Computed values

r2SCAN run on cation-codoped polar orthorhombic ZrO2 containing Y (6.25% of cation sites) and Nb (6.25% of cation sites), -2% biaxial strain relative to the polar phase's (001) plane, lowest-energy orientation for this phase, one Zr28Y2Nb2O64 SQS cell (remark: not checked against measurements) finished: energy relative to the polar Pca21 film = -20.7 meV per formula unit
HSE06 run on interstitial H in amorphous In-Ga oxide (In:Ga = 2:1), mean over 6 sites with 1 In + 1 Ga around the site (remark: a learned potential made the glass; not checked against measurements; in r2SCAN it would probably ionise first at some sites) finished: lowest single-hop barrier (charge -1, H moves among the metals) = 0.81 eV
PBEsol ΔSCF on r2SCAN+rVV10 geometries run on unpassivated germanium (100) in the p(2×2) tilted-dimer structure, C atom (in CO; bonded to O, and to Ge of the surface) of reacted Mo(CO)6 (split into C5MoO5 (on Ge) and CO (on Ge)), adsorbed at an areal density of 0.78/nm² (remark: its lab check passed, but had no case like this; other products may be lower; less sure, as electrons probably drifted into a level that the hole pulls down) finished: core-level C 1s binding energy (from the vacuum level of the adsorbate-free surface, calibrated to one measured line) = 291.30 eV
r2SCAN+rVV10 run on bare Cu(111), bis(cyclopentadienyl)cobalt adsorbed on a full inhibitor layer of butanethiol (bound by BuSH → C4H9S* + ½ H2; 6.1 per nm²), 1.48 nm² cell finished: shortest distance from the molecule's H to an inhibitor's H = 2.23 Å, height of the precursor's Co above the undisturbed layer's top heavy atom = 3.9 Å, net Bader charge of the adsorbed molecule = 0.03 e
ωB97M-V//ωB97X-D3(BJ) run on gas-phase dissociation Ni(CO)2(CNMe)⁺ → Ni(CO)2⁺ + CNMe, CNMe: methyl isocyanide (remark: not checked against measurements; far from the other functionals; the double hybrid and the other functionals disagree) finished: dissociation energy at 0 K = 2.13 eV
LDA + Kubo-Greenwood on PBEsol geometries run on cubic titanium(III) nitride (TiN) (Fm-3m, No. 225), random substitution of nitrogen by chlorine, c = 12.0/100 per lattice site, or 24% relative to N sites only, static ions, directional average (remark: not checked against measurements) finished: residual resistivity = 114 μΩ cm, residual resistivity per defect concentration = 9.5 μΩ cm per % of sites
ωB97X-D3(BJ) run on gaseous SiCl3(OMe)⁺, doublet, cation of: trichloro(methoxy)silane finished: largest Cl-Si-O angle = 107 degrees
HSE06-D3(BJ)//r2SCAN+rVV10 with a ωB97M-V cluster correction run on otherwise H-covered Si(110), reaction Ga(CH3)3(g) → Ga(CH3)2* + CH3* (dissociative adsorption) at two bonded surface atoms (bare Si and bare Si), 1.25 nm² cell (remark: r2SCAN+rVV10 missed its lab check on barriers; the saddle may be that of another motion) finished: activation barrier (from the adsorbed state) = 0.00 eV, transition-state energy (relative to the separated reactants) = -0.71 eV, reverse barrier (from an intermediate) = 2.20 eV, overall barrier (largest rise from any state to a later one) = 0.00 eV
harmonic transition-state theory on rev-vdW-DF2 run on the reaction CH2CHCH2* → CH2CHCH* + H* on Si-terminated CoSi2(111) (remark: this method missed its lab check on barriers; the barrier may be too low, as DFT didn't follow the whole path) finished: log10 of the forward rate constant in s⁻¹ (200 °C) = 5.7, log10 of the forward rate constant in s⁻¹ (300 °C) = 7.1, log10 of the forward rate constant in s⁻¹ (400 °C) = 8.2, log10 of the backward rate constant in s⁻¹ (300 °C, per site at unit coverages) = 6.1
RPBE on r2SCAN+rVV10 geometries run on lone calcium atom on a free-standing one-layer 1H-MoS2 membrane with a top-side S vacancy dimer (remark: the same calculation in r2SCAN+rVV10 missed its lab check; a site away from the opening is lower) finished: binding energy (at its deepest site, against the free atom, positive if bound) = 3.21 eV, energy relative to an adatom on the pristine sheet (at its deepest site) = -2.46 eV
LAK run on substitutional Ti at the Hf site in an amorphous HfO2 stack between Ti3AlC(001) electrodes, distance to the outermost electrode plane 2.2 Å, interface 1, neighbours: 1 Al, 5 O, sheet density 7.2×10¹³ cm⁻² (remark: one site in one model) finished: number of Bader electrons that the electrode gains from the defect = -0.22, Bader charge of the Ti atom = 1.78 e
r2SCAN run on P substituting for Al at the (101)[010] symmetric tilt grain boundary in θ-CuAl2, 1.08 solute atoms per nm² (remark: not checked against measurements; a lower structure of the clean boundary exists) finished: segregation energy from the same sort of site in bulk CuAl2 (negative if bound) (most stable site) = -0.25 eV